| formula | system | method | remark | result |
|---|---|---|---|---|
| polar orthorhombic Hf0.5Zr0.5O2 (space group 29) with a cation-site Ce fraction of 6.25% | film orientation (001), +3% biaxial strain, Hf15Zr15Ce2O64 simulation cell, one quasi-random structure | GGA-PBEsol | not checked against measurements | mean static dielectric constant at fixed strain 30.3; clamped out-of-plane dielectric constant of the film (static) 30.5; direction-averaged optical permittivity 5.49; ε_11^S (static, a = long axis) 24.0; ε_22^S (static) 36.4; ε_cc(0) at fixed strain, c being the polar axis 30.5 |
| tetragonal (P42/nmc) Hf0.25Zr0.75O2 with uncompensated O vacancies on 4.69% of the O sites | no applied stress, one SQS realization with cell contents Zr24Hf8O61 | DFT-LDA | the same calculation in r2SCAN+rVV10 missed its lab check | mean static dielectric constant at fixed strain 44.9; smallest principal component of the clamped static dielectric tensor 20.6; intermediate principal clamped static permittivity ε^S 55.5; largest principal low-frequency dielectric constant, clamped (fixed strain) 58.7 |
| Ruddlesden-Popper Sr2TiO4 with Sr-site Ba substitution (x = 1/4 per formula unit) | stress-free, space group P4mm, the ideal Ruddlesden-Popper cell's axes a ≤ b, single domain at 0 K and fixed strain | GGA-PBEsol | the same calculation in r2SCAN+rVV10 missed its lab check; the cell is polar, so this may be a frozen ferroelectric's response | ⟨ε_s⟩ 82.6; static dielectric tensor component ε_aa 114; b-axis static dielectric constant 114; static permittivity ε_c 20.7 |
| polar orthorhombic (Pca21) ZrO2 with Al on 6.25% of the cation sites and compensating vacancies on 1.56% of the O sites, with the dopants filling adjacent cation planes in turn, normal to the polar phase's b axis | Zr30Al2O63 periodic cell, no epitaxial constraint, relaxed lattice | HSE | - | mean static dielectric constant at fixed strain 26.5; ε_11^S (static, a = long axis) 19.9; ε_22^S (static) 27.7; ε_cc(0) at fixed strain, c being the polar axis 32.0 |
| monoclinic P21/c Hf0.5Zr0.5O2 doped with 6.25% Ge on the cation sites | in-plane lattice fixed to the polar phase's (111) plane at +1% biaxial strain, most stable orientation of this phase, one Hf15Zr15Ge2O64 special quasirandom structure | GGA-PBEsol | not checked against measurements; the monoclinic phase is strongly distorted | mean static dielectric constant at fixed strain 36.2; ε_zz(0) at fixed strain, z along the film normal, long axis ≈55° and twofold axis ≈55° from z, z within its acute angle 24.5; direction-averaged optical permittivity 5.11; smallest principal component of the clamped static dielectric tensor 18.6; intermediate principal clamped static permittivity ε^S 27.2; largest principal low-frequency dielectric constant, clamped (fixed strain) 62.6 |
| polar orthorhombic (Pca21) Hf0.5Zr0.5O2 with In on 3.12% of the cation sites and Ta on 3.12% of the cation sites | stress-free, one quasi-random Hf15Zr15InTaO64 cell | HSE | - | mean static dielectric constant at fixed strain 22.9; ε_11^S (static, a = long axis) 19.8; ε_22^S (static) 24.9; ε_cc(0) at fixed strain, c being the polar axis 24.0 |
| tetragonal (P42/nmc) ZrO2 with Ga on 6.25% of the cation sites and compensating vacancies on 1.56% of the O sites | clamped to the polar phase's (111) plane at +3% biaxial strain, in its own lowest orientation, one quasi-random Zr30Ga2O63 cell | r2SCAN+rVV10 | this method missed its lab check; the tetragonal cell is distorted, and is tetragonal only on average | mean static dielectric constant at fixed strain 42.5; static permittivity normal to the film at fixed strain, with its fourfold axis at about 55° to the film's normal 29.8; smallest principal component of the clamped static dielectric tensor 19.1; intermediate principal clamped static permittivity ε^S 36.2; largest principal low-frequency dielectric constant, clamped (fixed strain) 72.2 |
| polar orthorhombic HfO2 (space group 29) with a cation-site Ce fraction of 6.25% | film orientation (111), 0% biaxial strain, Hf30Ce2O64 simulation cell, one quasi-random structure | DFT-LDA | not checked against measurements | mean static dielectric constant at fixed strain 22.4; clamped out-of-plane dielectric constant of the film (static) 22.4; direction-averaged optical permittivity 5.34; ε_11^S (static, a = long axis) 20.0; ε_22^S (static) 24.6; ε_cc(0) at fixed strain, c being the polar axis 22.6 |
| yttrium and vanadium co-doped tetragonal-phase ZrO2 (P42/nmc), at 3.12% and 3.12% of cation sites, respectively | no applied stress, one SQS realization with cell contents Zr30YVO64 | DFT-LDA | the same calculation in r2SCAN+rVV10 missed its lab check | mean static dielectric constant at fixed strain 33.2; smallest principal component of the clamped static dielectric tensor 26.9; intermediate principal clamped static permittivity ε^S 36.3; largest principal low-frequency dielectric constant, clamped (fixed strain) 36.5 |
| TiO2 (rutile) | (101) film at -0.5% biaxial strain, space group P21/c, the ideal rutile cell's axes, single domain at 0 K and fixed strain | GGA-PBEsol | the same calculation in r2SCAN+rVV10 missed its lab check; functionals disagree over twofold along one direction; its symmetry isn't settled; undoped rutile TiO2 comes out much too soft | ⟨ε_s⟩ 550; out-of-plane ε(0) 890; static dielectric tensor component ε_aa 370; b-axis static dielectric constant 335; static permittivity ε_c 930 |
| polar orthorhombic ZrO2 (space group 29) with a cation-site Ti fraction of 9.38% | no applied stress, one SQS realization with cell contents Zr29Ti3O64 | DFT-LDA | - | mean static dielectric constant at fixed strain 28.3; ε_11^S (static, a = long axis) 23.5; ε_22^S (static) 30.5; ε_cc(0) at fixed strain, c being the polar axis 30.8 |
| tetragonal (P42/nmc) Hf0.75Zr0.25O2:Ba with Ba at a cation-site fraction of 3.12% and compensating V_O at an O-site fraction of 1.56% | no applied stress, one SQS realization with cell contents Hf23Zr8BaO63 | r2SCAN+rVV10 | this method missed its lab check; the tetragonal cell is distorted, and is tetragonal only on average | mean static dielectric constant at fixed strain 35.2; smallest principal component of the clamped static dielectric tensor 29.0; intermediate principal clamped static permittivity ε^S 30.4; largest principal low-frequency dielectric constant, clamped (fixed strain) 46.2 |
| Hf0.5Zr0.5O2 with the tetragonal P42/nmc structure | in-plane lattice fixed to the polar phase's (111) plane at -2% biaxial strain, most stable orientation of this phase, one Hf16Zr16O64 special quasirandom structure | r²SCAN | the same calculation in r2SCAN+rVV10 missed its lab check; the tetragonal cell is distorted, and is tetragonal only on average | mean static dielectric constant at fixed strain 23.5; static permittivity normal to the film at fixed strain, with its fourfold axis at about 55° to the film's normal 19.0; smallest principal component of the clamped static dielectric tensor 16.3; intermediate principal clamped static permittivity ε^S 22.2; largest principal low-frequency dielectric constant, clamped (fixed strain) 31.9 |
| monoclinic HfO2, space group P21/c | epitaxially strained to the (111) plane of the polar phase at -2% biaxial strain, in its own lowest-energy orientation | GGA-PBEsol | not checked against measurements; the monoclinic phase is strongly distorted | mean static dielectric constant at fixed strain 20.5; ε_zz(0) at fixed strain, z along the film normal, long axis ≈55° and twofold axis ≈55° from z, z within its acute angle 19.9; direction-averaged optical permittivity 4.94; smallest principal component of the clamped static dielectric tensor 15.1; intermediate principal clamped static permittivity ε^S 20.1; largest principal low-frequency dielectric constant, clamped (fixed strain) 26.3 |
| t-phase (P42/nmc) HfO2 with Al and Ce dopants on 6.25% and 3.12% of the cation sites and compensating vacancies on 1.56% of the O sublattice | no applied stress, one SQS realization with cell contents Hf29Al2CeO63 | DFT-LDA | the same calculation in r2SCAN+rVV10 missed its lab check; the tetragonal cell is distorted, and is tetragonal only on average | mean static dielectric constant at fixed strain 35.5; smallest principal component of the clamped static dielectric tensor 19.9; intermediate principal clamped static permittivity ε^S 39.1; largest principal low-frequency dielectric constant, clamped (fixed strain) 47.5 |
| monoclinic P21/c HfO2 with 3.12% cation-site Ba doping and 1.56% of O sites vacant for charge compensation | in-plane lattice fixed to the polar phase's (111) plane at 0% biaxial strain, most stable orientation of this phase, one Hf31BaO63 special quasirandom structure | r2SCAN+rVV10 | not checked against measurements; the monoclinic phase is strongly distorted | mean static dielectric constant at fixed strain 24.3; ε_zz(0) at fixed strain, z along the film normal, long axis ≈55° and twofold axis ≈55° from z, z within its acute angle 19.9; direction-averaged optical permittivity 4.53; smallest principal component of the clamped static dielectric tensor 15.9; intermediate principal clamped static permittivity ε^S 21.8; largest principal low-frequency dielectric constant, clamped (fixed strain) 35.1 |
| polar orthorhombic Hf0.5Zr0.5O2 (space group 29) with a cation-site Ti fraction of 12.5% | film orientation (001), 0% biaxial strain, Hf14Zr14Ti4O64 simulation cell, one quasi-random structure | GGA-PBEsol | not checked against measurements | mean static dielectric constant at fixed strain 29.2; clamped out-of-plane dielectric constant of the film (static) 30.9; direction-averaged optical permittivity 5.61; ε_11^S (static, a = long axis) 24.5; ε_22^S (static) 32.2; ε_cc(0) at fixed strain, c being the polar axis 30.9 |
| tetragonal (P42/nmc) HfO2 with Mg on 3.12% of the cation sites and compensating vacancies on 1.56% of the O sites | clamped to the polar phase's (111) plane at 0% biaxial strain, in its own lowest orientation, one quasi-random Hf31MgO63 cell | r²SCAN | the same calculation in r2SCAN+rVV10 missed its lab check; the tetragonal cell is distorted, and is tetragonal only on average | mean static dielectric constant at fixed strain 31.4; static permittivity normal to the film at fixed strain, with its fourfold axis at about 55° to the film's normal 33.6; smallest principal component of the clamped static dielectric tensor 22.3; intermediate principal clamped static permittivity ε^S 30.8; largest principal low-frequency dielectric constant, clamped (fixed strain) 41.2 |
| gallium-doped Hf0.5Zr0.5O2 in the polar Pca2_1 phase, Ga on 6.25% of cation sites with compensating V_O on 1.56% of O sites | film orientation (001), 0% biaxial strain, Hf15Zr15Ga2O63 simulation cell, one quasi-random structure | GGA-PBEsol | not checked against measurements | mean static dielectric constant at fixed strain 25.7; clamped out-of-plane dielectric constant of the film (static) 28.9; direction-averaged optical permittivity 5.26; ε_11^S (static, a = long axis) 21.5; ε_22^S (static) 26.9; ε_cc(0) at fixed strain, c being the polar axis 28.9 |
| tetragonal (P42/nmc) HfO2 with Ce on 12.5% of the cation sites | clamped to the polar phase's (111) plane at 0% biaxial strain, in its own lowest orientation, one quasi-random Hf28Ce4O64 cell | r²SCAN | the same calculation in r2SCAN+rVV10 missed its lab check; the tetragonal cell is distorted, and is tetragonal only on average | mean static dielectric constant at fixed strain 27.7; static permittivity normal to the film at fixed strain, with its fourfold axis at about 55° to the film's normal 27.6; smallest principal component of the clamped static dielectric tensor 24.4; intermediate principal clamped static permittivity ε^S 27.0; largest principal low-frequency dielectric constant, clamped (fixed strain) 31.6 |
| tetragonal (P42/nmc) ZrO2 with Ge on 6.25% of the cation sites | stress-free, one quasi-random Zr30Ge2O64 cell | DFT-LDA | the same calculation in r2SCAN+rVV10 missed its lab check | mean static dielectric constant at fixed strain 33.5; smallest principal component of the clamped static dielectric tensor 23.4; intermediate principal clamped static permittivity ε^S 35.5; largest principal low-frequency dielectric constant, clamped (fixed strain) 41.7 |
| Sc:Hf0.5Zr0.5O2, monoclinic P21/c, with Sc on 6.25% of cation sites, compensating V_O on 1.56% and uncompensated V_O on 3.12% of O sites | no applied stress, one SQS realization with cell contents Hf15Zr15Sc2O61 | r²SCAN | not checked against measurements | mean static dielectric constant at fixed strain 18.6; direction-averaged optical permittivity 4.99; smallest principal component of the clamped static dielectric tensor 15.7; intermediate principal clamped static permittivity ε^S 19.3; largest principal low-frequency dielectric constant, clamped (fixed strain) 20.8 |
| potassium-doped ZrO2 in the polar Pca2_1 phase, K on 6.25% of cation sites with compensating V_O on 4.69% of O sites | no applied stress, one SQS realization with cell contents Zr30K2O61 | HSE | a more distorted form of the stress-free polar phase is lower | mean static dielectric constant at fixed strain 24.6; ε_11^S (static, a = long axis) 21.7; ε_22^S (static) 25.2; ε_cc(0) at fixed strain, c being the polar axis 26.8 |
| tetragonal (P42/nmc) HfO2:Dy with Dy at a cation-site fraction of 18.8% and compensating V_O at an O-site fraction of 4.69% | no applied stress, one SQS realization with cell contents Hf26Dy6O61 | r²SCAN | the same calculation in r2SCAN+rVV10 missed its lab check; the tetragonal cell is distorted, and is tetragonal only on average; nearer to cubic than to tetragonal | mean static dielectric constant at fixed strain 29.4; smallest principal component of the clamped static dielectric tensor 26.5; intermediate principal clamped static permittivity ε^S 27.1; largest principal low-frequency dielectric constant, clamped (fixed strain) 34.7 |
| polar orthorhombic (Pca21) HfO2 with Si on 6.25% of the cation sites | (001) film at -3% biaxial strain, one quasi-random Hf30Si2O64 cell | DFT-LDA | not checked against measurements | mean static dielectric constant at fixed strain 19.7; clamped out-of-plane dielectric constant of the film (static) 21.6; direction-averaged optical permittivity 5.12; ε_11^S (static, a = long axis) 17.5; ε_22^S (static) 20.0; ε_cc(0) at fixed strain, c being the polar axis 21.6 |
| ZrO2:Y,Ta (6.25 and 6.25 cat%, respectively) in the monoclinic P21/c phase | no applied stress, one SQS realization with cell contents Zr28Y2Ta2O64 | HSE | - | mean static dielectric constant at fixed strain 19.7; smallest principal component of the clamped static dielectric tensor 16.4; intermediate principal clamped static permittivity ε^S 20.5; largest principal low-frequency dielectric constant, clamped (fixed strain) 22.2 |
| polar Pca2₁ Hf0.5Zr0.5O2 with cation-site fractions of 6.25% Y and 6.25% Ta | film orientation (001), -2% biaxial strain, Hf14Zr14Y2Ta2O64 simulation cell, one quasi-random structure | DFT-LDA | not checked against measurements | mean static dielectric constant at fixed strain 21.9; clamped out-of-plane dielectric constant of the film (static) 22.9; direction-averaged optical permittivity 5.35; ε_11^S (static, a = long axis) 19.2; ε_22^S (static) 23.5; ε_cc(0) at fixed strain, c being the polar axis 22.9 |
| polar orthorhombic (Pca21) HfO2 with Sc on 6.25% of the cation sites and compensating vacancies on 1.56% of the O sites | (111) film at -2% biaxial strain, one quasi-random Hf30Sc2O63 cell | DFT-LDA | not checked against measurements | mean static dielectric constant at fixed strain 20.1; clamped out-of-plane dielectric constant of the film (static) 20.9; direction-averaged optical permittivity 5.14; ε_11^S (static, a = long axis) 17.9; ε_22^S (static) 21.4; ε_cc(0) at fixed strain, c being the polar axis 20.8 |
| polar Pca2₁ ZrO2 with cation-site fractions of 3.12% Mg and 6.25% Ta | no applied stress, one SQS realization with cell contents Zr29Ta2MgO64 | r²SCAN | - | mean static dielectric constant at fixed strain 26.2; ε_11^S (static, a = long axis) 22.0; ε_22^S (static) 28.5; ε_cc(0) at fixed strain, c being the polar axis 28.0 |
| monoclinic P21/c HfO2 with 6.25% cation-site Al doping and 1.56% of O sites vacant for charge compensation | in-plane lattice fixed to the polar phase's (111) plane at 0% biaxial strain, most stable orientation of this phase, one Hf30Al2O63 special quasirandom structure | r²SCAN | not checked against measurements; the monoclinic phase is strongly distorted | mean static dielectric constant at fixed strain 25.3; ε_zz(0) at fixed strain, z along the film normal, long axis ≈55° and twofold axis ≈55° from z, z within its acute angle 21.1; direction-averaged optical permittivity 4.44; smallest principal component of the clamped static dielectric tensor 15.8; intermediate principal clamped static permittivity ε^S 23.7; largest principal low-frequency dielectric constant, clamped (fixed strain) 36.5 |
| rock-salt MgO | (001) film at +1% biaxial strain, space group I4/mmm, pseudocubic axes a ≤ b, single domain at 0 K and fixed strain | DFT-LDA | not checked against measurements; r2SCAN+rVV10 misses the rise in permittivity seen in real (Be,Mg)O films | ⟨ε_s⟩ 9.91; out-of-plane ε(0) 8.65; static dielectric tensor component ε_aa 10.5; b-axis static dielectric constant 10.5; static permittivity ε_c 8.65 |
| strontium-doped HfO2 in the polar Pca2_1 phase, Sr on 3.12% of cation sites with compensating V_O on 1.56% of O sites | film orientation (001), +3% biaxial strain, Hf31SrO63 simulation cell, one quasi-random structure | r2SCAN+rVV10 | not checked against measurements | mean static dielectric constant at fixed strain 25.7; clamped out-of-plane dielectric constant of the film (static) 27.2; direction-averaged optical permittivity 4.64; ε_11^S (static, a = long axis) 20.6; ε_22^S (static) 29.4; ε_cc(0) at fixed strain, c being the polar axis 27.2 |